Simulation summary

formula	symmetry	system	theory	remark	initial-state chemical shift of the Ti 2p binding energy with respect to the defect-free host, averaged over 2 atoms located 2.9 Å from the center of the defect [eV]	initial-state chemical shift of the Ti 2p binding energy with respect to the defect-free host, averaged over 3 atoms located 3.5 Å from the center of the defect [eV]
rutile TiO2	#136	nickel substituting for titanium, in the q = 0 charge state	r2SCAN	such values missed their lab check, which had only other elements; metastable, as the same atoms form a lower defect; the ground state's spin is unsure	0.00	-0.01